DFT results

| Crystal | Symmetry | Method | Remark | Result |
|---|---|---|---|---|
| monoclinic Tm2Re3Si4 | P21/c | r2SCAN | - | volume 15.8 Å³ per atom |
| Ca16La7ZnSb8O48 | P1 | r2SCANh | the magnetic order is undecided | largest atomic moment 0.71 μB; magnetisation 0.01 T |